Formula, Symmetry, Functional, Calculated minimum direct band gap [eV]
Li3AgSn2O6, P2_1, WC, 0.467